Calculated properties

- Au₅Bi (space group P2/m): r2SCAN meta-GGA ΔEf 0.08 eV per atom
- Nb4Ga3 (space group P6/mmm), -0.5% uniaxial strain along [1-100]: r2SCAN meta-GGA lattice parameter a 5.122 angstrom, lattice constant c 5.023 angstrom, calculated density 8.421 g cm⁻³, average nearest-neighbor distance 2.611 angstrom, shortest Ga–neighbor distance in the first coordination shell 2.561 angstrom, maximum distance from Ga to its first-shell neighbors 2.917 angstrom
- Y₂RuZnC (space group P4/mmm), -1% (100) biaxial strain: optPBE-vdW cell volume per atom 18.9 Å3/atom
- RhTeBr (space group P3m1): DD-RSH-CAM theoretical Eg (direct) 2.159 eV